DFT results

With r2SCAN, we obtain for beryllium orthophosphate (Be3(PO4)2) (space group C2/c) an elastic stiffness C44 of 90.3 GPa, an elastic stiffness C55 of 84.2 GPa, an elastic stiffness C66 of 78.3 GPa, an elastic stiffness C15 of -15.5 GPa, an elastic stiffness C25 of 14.4 GPa and an elastic stiffness C35 of 4.0 GPa.